The reaction [C5H7O2]* + HfCl4 → Cl* + [C5H7O2]HfCl3* at a full inhibitor layer of acetylacetone (enol) (bound by Hacac + OH* → C5H7O2* + H2O; 2.8 per nm²) on Cu2O(100) with bridging OH at an areal density of 5.6/nm², standing in for copper's native oxide (1.43 nm² supercell) was studied in r2SCAN+rVV10 (remark: not checked against measurements; a product has no bond to the surface, and might desorb; other bonds change too), where its reaction energy to the adsorbed products, relative to the separated reactants equals -1.12 eV.

Within RPBE on rescaled PBEsol geometries, the Mn solute atom at the (111) surface of cubic Cu (Fm-3m) (Mn substituting for a mid-terrace surface Cu atom on unreconstructed vicinal (332), close-packed B-type steps (triangular microfacet), terrace width 11.7 Å, one Mn per 7.6 Å of step) is found to have a local magnetic moment on Mn of 4.0 μ_B.

the gas-phase reaction ZrEt(NMe2)3 → ZrH(NMe2)3 + C2H4 was studied in PBE0-D3(BJ) (remark: not checked against measurements), where its ΔH‡ (298 K), one step equals 136.7 kJ/mol and its ΔS^‡ for one step at 298 K, 1 bar equals -16 J/(mol K).

Within LAK + Boltzmann transport with a constant mean free path, hexagonal HfRe2 (P63/mmc) (r2SCAN-relaxed structure) (remark: the same calculation in r2SCAN missed its lab check) is found to have an effective carrier density derived from the magnitude of the averaged Hall coefficient at 295 K of 10.5 ×10²² cm⁻³ and a Hall mobility per nanometre of carrier mean free path (T = 295 K) of 0.488 cm²/(V s).